interstitial N in a stack with an a-HfO2 dielectric and Ru(0001) top and bottom electrodes, at interface 1, 1.0 Å away from the last atomic plane of the electrode, 10.5×10¹³ cm⁻² / LAK (remark: one site in one model; not checked against measurements) / formation energy at the metal gate Fermi level, chemical potential from N2 molecules -1.08 eV
Cl on O's site in a stack of orthorhombic Hf0.5Zr0.5O2 between TiN(111) electrodes, 1.6 Å from the electrode's outer plane at interface 1, at a site bonded to 3 Ti + 1 Zr, 6.3×10¹³ per cm² / HSE06 (remark: one site in one model; the defect moves or rebonds away from this site; run without spin; not checked against measurements) / formation energy with the electron reservoir at the electrode Fermi level and Cl2 and O2 molecules as the atomic reservoirs 3.50 eV
substitutional F at the O site in an amorphous HfO2 stack between TiN(001) electrodes, 8.5 angstrom from the electrode's outer atomic plane at interface no. 1, inside non-crystalline HfO2, bonding partners 3 Hf, 8.6×10¹³ per square centimetre / r2SCAN (remark: one site in one model; not checked against measurements) / formation energy with the electron reservoir at the electrode Fermi level and F2 and O2 molecules as the atomic reservoirs 0.60 eV
interstitial O in a stack with an a-Al2O3 dielectric and W(110) top and bottom electrodes, at interface 1, 2.2 Å away from the last atomic plane of the electrode, 8.8×10¹³ cm⁻² / PBEsol (remark: one site in one model; includes a wider rearrangement of the stack; not checked against measurements) / formation energy at the metal gate Fermi level, chemical potential from O2 molecules -4.58 eV
an O vacancy in a stack of amorphous Ta2O5 between TiN(001) electrodes with 5.2 more O per nm², 4.2 Å from the electrode's outer plane at interface 2, in the amorphous Ta2O5, at a site bonded to 2 Ta, 8.6×10¹³ per cm² / LAK (remark: one site in one model; only metastable here; not checked against measurements) / formation energy at the metal gate Fermi level, chemical potential from O2 molecules 5.78 eV / electrode scavenging energy for this O, substituting an interior N that is pushed to or towards the interface, negative if favorable 6.13 eV / gettering energy of this site's O at pre-existing N vacancies in the electrode (negative = favorable) 1.18 eV / ΔE for O transfer from this site to the nearest interface (negative = exothermic) 2.41 eV
B interstitial in a TiN(001)/monoclinic ZrO2(010)/TiN(001) stack containing 5.5 additional O per nm², at interface 1, 1.2 Å away from the last atomic plane of the electrode, 9.2×10¹³ cm⁻² / LAK (remark: one site in one model; includes a wider rearrangement of the stack; not checked against measurements) / formation energy at the electrode's Fermi level (against α-rhombohedral B) -0.72 eV
interstitial F in a stack of amorphous Al2O3 between TaN(001) electrodes with 4.8 more O per nm², 2.0 Å from the electrode's outer plane at interface 1, 8.0×10¹³ per cm² / HSE06 (remark: one site in one model; not checked against measurements) / formation energy at the metal gate Fermi level, chemical potential from F2 molecules -3.03 eV
interstitial N in a stack with an a-Al2O3 dielectric and Ru(0001) top and bottom electrodes, at interface 1, 1.1 Å away from the last atomic plane of the electrode, 10.5×10¹³ cm⁻² / HSE06 (remark: one site in one model; its own relaxation would lower it; run without spin; not checked against measurements) / formation energy at the metal gate Fermi level, chemical potential from N2 molecules -1.07 eV
interstitial F in a stack of monoclinic HfO2(001) between TaC(001) electrodes, 2.3 Å from the electrode's outer plane at interface 1, 7.5×10¹³ per cm² / r2SCAN (remark: one site in one model; not checked against measurements) / formation energy at the metal gate Fermi level, chemical potential from F2 molecules -4.59 eV
interstitial H in a stack of amorphous HfO2 and amorphous SiO2 between TiN(001) electrodes with 1.7 more O per nm², 3.2 Å inside the electrode from interface 1 (with the amorphous HfO2), 8.6×10¹³ per cm² / HSE06 (remark: one site in one model; not checked against measurements) / formation energy at the metal gate Fermi level, chemical potential from H2 molecules 2.28 eV
W on Si's site in a stack of amorphous SiO2 between W(110) electrodes with 1.8 more O per nm², interface 1, 2.2 Å from the electrode's outermost plane, site with 4 O neighbours, 8.8×10¹³ per cm² / r2SCAN (remark: one site in one model; the defect moves or rebonds away from this site; includes another atom's leaving its site; includes a wider rearrangement of the stack; not checked against measurements) / formation energy at the electrode's Fermi level (against bcc W and Si) 2.71 eV
amorphous Al2O3 MIM capacitor with (110)-oriented Mo electrodes, 6.2 added O atoms per nm² and one Mo replaced by Si, at interface 1, in the electrode monolayer next to the oxide, with 6 Mo–defect and 3 O–defect bonds, 8.9×10¹³ cm⁻² / HSE06 (remark: one site in one model; a hybrid's energy for a metal is a doubtful reference; not checked against measurements) / formation energy at the electrode's Fermi level (against Si and bcc Mo) -0.32 eV
interstitial F in a stack of amorphous SiO2 sandwiched between Ru(0001) electrodes, with an excess of 1.1 O per nm², at interface 1, 1.7 Å away from the last atomic plane of the electrode, 10.5×10¹³ cm⁻² / LAK (remark: one site in one model; not checked against measurements) / formation energy at the metal gate Fermi level, chemical potential from F2 molecules -3.42 eV
interstitial F in a Ti3AlC(001)/m-HfO2(001)/Ti3AlC(001) stack, electrode side of interface 1, 4.1 Å from the interface, 7.5×10¹³ /cm² / HSE06 (remark: one site in one model; run without spin; not checked against measurements) / formation energy at the metal gate Fermi level, chemical potential from F2 molecules -2.16 eV
C on O's site in a stack of amorphous Al2O3 between TiN(001) electrodes with 5.2 more O per nm², 2.0 Å from the electrode's outer plane at interface 1, at a site bonded to 2 Al + 1 Ti, 8.6×10¹³ per cm² / r2SCAN (remark: one site in one model; not checked against measurements) / energy of formation with respect to graphite and isolated O2 molecules, with the Fermi level set by the electrode 7.92 eV
an O vacancy in a stack of monoclinic HfO2(010) between Pt(111) electrodes, 2.1 Å from the electrode's outer plane at interface 1, at a site bonded to 2 Hf + 1 Pt, 9.4×10¹³ per cm² / LAK (remark: one site in one model; run without spin; not checked against measurements) / formation energy at the metal gate Fermi level, chemical potential from O2 molecules 2.34 eV / O scavenging energy with the electrode interior taking up this site's O interstitially (negative = energy gain) 3.60 eV / ΔE for O transfer from this site to the nearest interface (negative = exothermic) 0.05 eV
Nb_Hf in an MIM capacitor (monoclinic HfO2(010) dielectric, Mo(110) electrodes, 5.6 extra O/nm²), interface 1, m-HfO2 side, 3.2 Å from the electrode's surface plane, site bonded to 7 O, 9.4×10¹³ /cm² / LAK (remark: one site in one model; not checked against measurements) / formation energy at the electrode's Fermi level (against bcc Nb and hcp Hf) 2.70 eV
nitrogen vacancy in a stack of (001)-oriented monoclinic HfO2 between two TaN(001) electrodes, 4.2 Å into the electrode, measured from interface 1, bonded to 6×Ta, 7.5×10¹³/cm² / HSE06 (remark: one site in one model; not checked against measurements) / formation energy at the metal gate Fermi level, chemical potential from N2 molecules 1.40 eV
O vacancy in a stack of orthorhombic Hf0.5Zr0.5O2 between W(001) electrodes with 6.0 more O per nm², 7.5×10¹³ defects/cm² in orthorhombic Hf0.5Zr0.5O2, on sites bonded to 1 Hf and 2 Zr, 7.1 Å from the electrode's outermost atomic layer at interface 1 / r2SCAN (remark: one site in one model; only metastable here; not checked against measurements) / formation energy at the metal gate Fermi level, chemical potential from O2 molecules 6.29 eV / O scavenging energy with the electrode interior taking up this site's O interstitially (negative = energy gain) 6.19 eV / ΔE for O transfer from this site to the nearest interface (negative = exothermic) 2.11 eV
interstitial H in a stack with an a-Al2O3 dielectric and Pt(111) top and bottom electrodes, 8.7 Å from the electrode's outermost atomic layer at interface 1, in the amorphous Al2O3, 9.9×10¹³ cm⁻² / LAK (remark: one site in one model; includes a wider rearrangement of the stack; a lone defect's would differ; run without spin; only one void was searched; not checked against measurements) / formation energy at the metal gate Fermi level, chemical potential from H2 molecules 0.31 eV
interstitial H in a stack of amorphous SiO2 between TiN(001) electrodes with 1.7 extra O per nm², 8.0 Å from the electrode's outermost atomic layer at interface 1, in the amorphous SiO2, 8.6×10¹³ cm⁻² / LAK (remark: one site in one model; a lone defect's would differ; only one void was searched; not checked against measurements) / formation energy at the metal gate Fermi level, chemical potential from H2 molecules 1.44 eV
oxygen vacancy in TaN(001)/a-SiO2/TaN(001) stack with oxygen content raised by 4.0 atoms per nm², at interface 1, 2.2 Å away from the last atomic plane of the electrode, bonded to 1×Si and 1×Ta, 8.0×10¹³ cm⁻² / LAK (remark: one site in one model; not checked against measurements) / formation energy at the metal gate Fermi level, chemical potential from O2 molecules 6.13 eV / ΔE for O transfer from this site to the nearest interface (negative = exothermic) 2.26 eV
F on O's site in a stack of amorphous SiO2 between Mo(110) electrodes with 1.8 more O per nm², 9.1 Å from the electrode's outer plane at interface 1, in the amorphous SiO2, at a site bonded to 2 Si, 8.9×10¹³ per cm² / LAK (remark: one site in one model; includes a wider rearrangement of the stack; a lone defect's would differ; not checked against measurements) / formation energy with the electron reservoir at the electrode Fermi level and F2 and O2 molecules as the atomic reservoirs 2.06 eV
O_i in the W(110)-electrode/amorphous HfO2/W(110)-electrode stack with 6.2 nm⁻² of excess O, electrode side of interface 1, 3.4 Å from the interface, 8.8×10¹³ /cm² / r2SCAN (remark: one site in one model; includes a wider rearrangement of the stack; not checked against measurements) / formation energy at the metal gate Fermi level, chemical potential from O2 molecules 0.08 eV